Computed values

| Crystal | Symmetry | System | Functional | Remark | Result |
|---|---|---|---|---|---|
| SiH3CH3 adsorbed on the Si-terminated NbSi2(10-12) surface pre-covered by 6.5 Br nm⁻² | - | surface cell area 1.53 nm² | r2SCAN+rVV10//rev-vdW-DF2 | the same calculation in rev-vdW-DF2 missed its lab check on clean surfaces; the surface itself rearranges; an adsorbed state may be short-lived | adsorption energy E_ads (negative = bound) -0.29 eV |
| β-Si3N4 | - | Fe interstitial, lowest-energy structure taken separately for each charge | DD-r2SCAN | not checked against measurements | relaxation volume in charge state +2 with the Fermi level at the valence band maximum 2.2 Å3; charge-state +2 relaxation volume, Fermi level pinned to the conduction band edge 6.7 Å3 |
| silanol-terminated alpha-cristobalite SiO2 (101) surface, 4.9 OH nm⁻², all single silanols | - | etch step (*NH)3SiF + HF(g) + HF(g) → (*NH)2SiF2 + *NH2 + HF(g) (HF breaking the Si-N back bond, with a second HF as the proton's relay; NH in place of three of the site's O neighbours), 1.63 nm² surface cell | ωB97M-V//r2SCAN+rVV10 with a CCSD(T) cluster correction | r2SCAN+rVV10 missed its lab check on barriers; a higher saddle may lie on the way; the saddle covers only a later part of the step | reaction barrier with respect to the adsorbed reactant 0.44 eV; relative energy of the transition state, with the separated reactants as zero -0.40 eV |
| cubic AlN | #216 | pure shear stress on the (111) plane in the [11-2] direction | r2SCAN | on a k-mesh that may miss the band edges | theoretical Eg at 38.5% strain in shear 3.39 eV; theoretical Eg at 42% strain in shear 3.38 eV |
| vacancy-compensated La-doped Pca2₁ HfO2, La on 6.25% of cation sites and vacancies on 1.56% of O sites | - | (001) film with εxx = εyy = -1% in the film plane, one Hf30La2O63 SQS supercell, all polar units switched together via the tetragonal phase | PBEsol | not checked against measurements; the tetragonal structure is distorted | transition-state energy for polarization switching, relative to the initial polar state 68.6 meV per formula unit; end-point energy difference of the switching path (final minus initial) at fixed dopant arrangement 43.3 meV per formula unit; c-axis spontaneous polarization, half the polarization change on switching 50.4 μC/cm2 |
| amorphous In-Ga-Zn oxide (In:Ga:Zn = 2:3:1) | - | O atom (bonded to 2 In, 1 Ga and 1 Zn at 1.86 to 2.45 Å), defect-free, quenched sample 8 | LAK on r2SCAN geometries | such values missed their lab check; a learned potential made the glass | NQCC C_Q for ¹⁷O -1.11 MHz |
| gaseous CF2I | - | name: difluoroiodomethyl radical | G0W0@ωB97X-D3(BJ)//ωB97X-D3(BJ) | not checked against measurements | negative of the energy of occupied level 1 relative to vacuum, counted from the highest, degenerate levels grouped 9.4 eV; negative of the energy of occupied level 2 relative to vacuum, counted from the highest, degenerate levels grouped 10.7 eV; negative of the energy of occupied level 3 relative to vacuum, counted from the highest, degenerate levels grouped 11.2 eV; negative of the energy of occupied level 4 relative to vacuum, counted from the highest, degenerate levels grouped 13.8 eV; negative of the energy of occupied level 5 relative to vacuum, counted from the highest, degenerate levels grouped 14.5 eV; negative of the energy of occupied level 6 relative to vacuum, counted from the highest, degenerate levels grouped 16.1 eV |
| rutile SnO2 | P42/mnm | In on Sn's site next to In on Sn's site, charge -1, spin 1/2, about Cs symmetry, nucleus: Sn with 6 O at 2.03 to 2.07 Å, 4.68 Å from the atom with the most spin | DD-PBE0 on HSE06 geometries | the isotropic part lacks core polarization | ¹¹⁹Sn isotropic hyperfine parameter 16.0 MHz; A_dip(¹¹⁹Sn) (A∥ = A_iso + 2A_dip) 0.43 MHz |
| [Zn(C5H10NO2S)(H2O)3]+ in water | - | octahedral, singlet, ligand bound by 1 amine N, 1 carboxyl O and 1 thioether S; ligand, in any protonation state: L-methioninate | ωB97M-V/SMD//B3LYP-D4 with no outer waters | - | q_IAO(Zn) 1.52 e; intrinsic atomic orbital charge on the L-methioninate ligand -0.71 e; IAO charge per coordinated H2O (avg.) 0.06 e; maximum hydrogen IAO charge 0.433 e |
| hexagonal NbB2 | #191 | Cl at a vacancy trap on the Nb sublattice, Cl coordinated by 10 B and 2 Nb, vacancy formation energy included, Cl from HCl releasing H2, removed Nb referenced to elemental Nb | r2SCAN | not checked against measurements; the real crystal is probably full of vacancies, unlike this ideal one | solution energy without ZPE correction 8.55 eV; solution energy E_sol including zero-point energy 8.55 eV |
| interstitial O near the interface of amorphous HfO2 on amorphous InGa3Zn2O8 | - | 3.4 Å into the amorphous HfO2 from interface 2, bonded to 2 Hf + 1 O at charge +2, bonded to 3 Hf at charge -2 | HSE06 | one site in one model; the glass itself may hold the carrier; includes a wider rearrangement of the stack; not converged with the cell's size; this method missed its lab check | thermodynamic transition level ε(+2/+1) relative to the valence band maximum of amorphous InGa3Zn2O8 0.74 eV; (+2/+1) charge transition level below the CBM of amorphous InGa3Zn2O8 2.12 eV; thermodynamic transition level ε(+2/+1) relative to the valence band maximum of amorphous HfO2 0.65 eV; (+2/+1) charge transition level below the CBM of amorphous HfO2 4.90 eV |
| uncovered (110) surface of TiO2 with the rutile structure | - | ordered monolayer of the thiol C6H5F9S (R-SH → RS* + H*, R = 1H,1H,2H,2H-perfluorohexyl, H* on a surface anion) | rev-vdW-DF2 | not checked against measurements; sensitive to the slab's thickness; a small difference, which magnifies errors | grafting energy per additional molecule between grafting densities of 2.09 and 2.61 nm⁻² (negative = favourable) -0.9 eV |
| Al dangling bond backed by three N, with the Al replaced by Si, near the Si3N4/polar Al0.25Ga0.75N interfaces | - | 0.7 Å inside Al0.25Ga0.75N from interface 1, where its (0001) metal face meets Si3N4 | r2SCAN | one site in one model; one charge is only metastable; the carrier is trapped on other atoms nearby; the same calculation in HSE06 missed its lab check | thermodynamic charge-state transition energy (0/-1) from the valence band top of Al0.25Ga0.75N 3.73 eV |
| wurtzite GaN | - | substitutional Mn impurity at the Ga site neighboring a Li interstitial, charge +1, spin 2, about C1 symmetry, nucleus: N with 1 Li at 1.93 Å, 3 Ga at 1.95 to 1.99 Å and 1 Mn at 2.13 Å, 2.13 Å from the atom with the most spin | DD-PBE0 on HSE06 geometries | - | isotropic hyperfine parameter A_iso of ¹⁴N 5.31 MHz; axial part b of the ¹⁴N hyperfine interaction (A∥ = a_iso + 2b) 0.66 MHz; ¹⁴N NQCC -0.88 MHz; integrated spin magnetization in the atom's Voronoi volume 0.065 electrons |
| Si(100)-(2×1), with one Cl on each dimer atom | - | etch step (*Si)2(*SiCl)SiCl + H(g) → (*Si)(*SiCl)SiHCl + *Si• (H• breaking the Si-Si back bond), 1.18 nm² cell | r2SCAN+rVV10 | this method missed its lab check on barriers; semilocal DFT tends to lower or remove radicals' barriers; the saddle may be that of another motion | reaction barrier with respect to the adsorbed reactant 0.00 eV; relative energy of the transition state, with the separated reactants as zero -0.07 eV; reverse barrier 0.83 eV; overall barrier height, max(Ej − Ei) for state j after state i 0.00 eV |
| β-Ga2O3 | C2/m | Li on Ga's site, charge 0, at a 4-fold site of Ga, Cs symmetry, atom: the defect's Li, with 4 O as neighbours | r2SCAN | - | largest principal self-force constant with all other atoms frozen 7.47 eV/Å²; middle eigenvalue of the on-site force-constant matrix with all other atoms held fixed 5.78 eV/Å²; minimum principal value of the onsite force-constant tensor Φii (all other atoms clamped) 4.89 eV/Å² |
| tetragonal ordered Ga0.5Al0.5Sb | #115 | substitutional As impurity at the Sb site, alloy with ordered site occupancies | r2SCAN+rVV10 with HSE06 band edges | - | only stable charge state q 0.00 e |
| amorphous indium-gallium oxide (1:2 In:Ga) | - | Ga atom (bonded to 5 O; 3.68 Å from the defect) at an O vacancy holding one H (charge +1; as H on metal; the missing O was bonded to 1 In and 2 Ga; nearest metals Ga at 1.9 Å, In at 2.3 Å, Ga at 2.5 Å, Ga at 2.8 Å and Ga at 3.5 Å) | r2SCAN | not checked against measurements; a learned potential made the glass; without the cell's charged background, about 0.2 eV higher per unit of positive charge; with the core hole its sign may differ | Ga 1s binding energy shift without final-state effects, relative to the Ga average in the defect-free film -0.23 eV; initial-state Ga 1s core-level shift (CLS) from the same atom's binding energy in the pristine structure -0.02 eV |
| amorphous Ga-Zn oxide (Ga:Zn = 1:1) | - | Ga atom (bonded to 4 O at 1.83 to 1.86 Å) (the higher in coupling of 2 such), defect-free, quenched sample 6 | LAK on r2SCAN geometries | such values missed their lab check; a learned potential made the glass | ⁷¹Ga quadrupole coupling constant (C_Q) -8.6 MHz |
| CH3NCH2 adsorbed on the Pt (111) facet | - | - | rev-vdW-DF2 | - | ΔZPE of adsorption 0.07 eV; net charge of the adsorbed species by Bader analysis -0.10 e; ΔWF on adsorption, 1.29 nm² per adsorbate -0.76 eV; upper end of the adsorbate's harmonic vibrational spectrum 3000 1/cm |
| amorphous gallium-zinc oxide (5:1 Ga:Zn) | - | Zn atom (with a share of the trapped electrons; neighbours O at 1.93, 2.00 and 2.12 Å; nearest metal Ga at 2.58 Å; 1.67 Å from the defect) at an O vacancy with one H 2.4 Å away (charge -1; as H on metal; the missing O was bonded to 2 Ga and 1 Zn; the metals nearest to the vacant site are Ga at 1.5 Å, Zn at 1.7 Å, Ga at 2.1 Å, Ga at 2.6 Å and Ga at 2.9 Å) | r2SCAN | a learned potential made the glass; metals trap two of the electrons | Δns in the atomic sphere relative to the same atom without the defect 0.06 |
| O-vacancy defect near the interface between GeO2 and Ge(001) | - | 1.9 Å into the amorphous GeO2 from interface 1, total charge 0, reaction: Ge-Ge + H2O → Ge-OH + H-Ge | HISS | one path at one site in one model; may include a change elsewhere in the stack; not checked against measurements | EIS relative to neutral site + H2O(g) -0.20 eV |
| reaction Ni(EtCp)2* → Ni(cyclo[C(CHCH3)CHCHCHCH])(EtCp)* + H* on Ni/Si-terminated NiSi(111) precovered with 2.6 N(CH3)2 per nm² | - | surface cell area 1.54 nm² | harmonic transition-state theory on RPBE//rev-vdW-DF2 | any barrier to entering the layer is left out; may be too fast, as any rise to the separated fragments isn't counted | log10(sr) at 300 °C, with sr the reactive sticking coefficient without blocking by the layer -21.8 |
| shorted capacitor of tetragonal (P4mm) PbZr0.5Ti0.5O3 (001) between Ru(0001) electrodes | - | 11 cation planes thick, ending in PbO, ordered alloy, hcp Ru strained to fit the film, single domain | r2SCAN+rVV10 | not checked against measurements | minor principal strain imposed on the electrode to fit the film (positive in tension) -1.5 %; maximum principal strain of the electrode matched to the film (tensile positive) 2.4 % |
| substitutionally Cl-doped w-CdSe (P6_3mc), Cl on 6.25% of the Se sites, 1.1×10²¹ cm⁻³ | - | ordered doping with neutral centers, lattice parameters constrained to undoped r2SCAN+rVV10 values, excluding spin-orbit coupling | LAK on r2SCAN geometries | the same calculation in HSE06 missed its lab check | Burstein–Moss shift of the undoped host at the same electron concentration in the rigid-band approximation 1.501 eV; optical effective mass of the undoped host in the rigid-band approximation at the same electron concentration 0.471 m₀; unscreened ħω_p (undoped host, rigid bands, same electron concentration) 1.79 eV |
| a-In-Hf-O (In:Hf = 5:1) containing an H_i defect | - | sample #2, 155 atoms | HSE06 (relaxed in HSE06) + transition-state theory with r2SCAN prefactors | a learned potential made the glass; the activation energy is too high, to judge by measurements on In-Ga-Zn oxides | activation energy for defect diffusion (charge +1, 100–400 °C) 1.13 eV; lg(D0 / cm² s⁻¹), charge state +1, Arrhenius fit over 100–400 °C -1.5 |
| (Al, Ta)-codoped t-HfO2 (P42/nmc) with dopants on 6.25% and 6.25% of cation sites, respectively | - | 0% biaxial strain relative to the polar phase's (001) plane, lowest-energy orientation for this phase, one Hf28Al2Ta2O64 SQS cell | PBEsol | the same calculation in r2SCAN+rVV10 missed its lab check; the tetragonal cell is distorted, and is tetragonal only on average | relative energy (polar Pca2_1 film = 0) 29.6 meV per formula unit |
| a C dangling bond (backed by three Si) near the interface of SiO2 on the polar faces of 4H-SiC | - | 0.8 Å into the 4H-SiC from interface 2, the C face, (000-1), of 4H-SiC against SiO2, total charge +1, reaction: among the atoms of C-H + H in a bond of the channel, a step that breaks C-H and Si-H and forms C-H and C-Si | HSE06 | one path at one site in one model; a more direct path may be much lower; the products have a lower arrangement; this method missed its lab check | reverse barrier 0.82 eV |
| glassy ZrSiO4 | - | reaction Zr-O + NH3 → Zr-NH2 + H-O of one molecule with one Zr-O bond, at one representative 2.19 Å Zr–O bond, attacked Zr coordinated by 7 O, leaving O by 1 Si and 2 Zr at 102° and 105° to that bond | PBE0-D3(BJ) on r2SCAN+rVV10 geometries | barely checked against measurements; a learned potential made the glass; other bonds change too; probably about 0.2 eV too low, to judge by coupled cluster on molecules; the search is unsure in glasses with a metal; includes the molecule's move from another atom, where it may react more easily; leaves out any barrier to the bond's final parting | barrier to reaction from the molecule's energetically most favourable state beside the bond 1.60 eV |
| amorphous In-Zn oxide (In:Zn = 1:3) | - | O atom (bonded to 4 Zn; 3.37 Å from the defect) at an O vacancy holding one H (charge -1; as H on metal; the missing O was bonded to 2 In and 2 Zn; nearest metals Zn at 2.1 Å, In at 2.2 Å, In at 2.3 Å, Zn at 2.8 Å and Zn at 3.0 Å) | LAK on r2SCAN geometries | such values missed their lab check; a learned potential made the glass; it may ionize in a larger cell; metals trap two of the electrons, and in HSE06 such forms are almost never as stable as charge +1; the sign means little, as η is near 1 | NQCC C_Q for ¹⁷O 1.10 MHz |
| gas-phase dissociation AlCl2(dmp) → AlCl(dmp) + Cl | - | dmp: 3-dimethylaminopropyl | CCSD(T)//ωB97X-D3(BJ) | not checked against measurements | dissociation energy at 0 K 5.43 eV |
| gas-phase silylation MoCp2Cl2 + SiH4 → Mo(SiH3)Cp2Cl + HCl | - | - | ωB97X-D3(BJ) | - | newly formed Mo–Si bond distance in product 1 2.51 Å; Mayer bond order between the newly bonded Mo and Si atoms in the first product 0.83; Hirshfeld charge of Mo in the first product 0.39 e; r(H–Cl) for the bond formed in the second product 1.28 Å; MBO of the newly formed H–Cl bond in product 2 0.99 |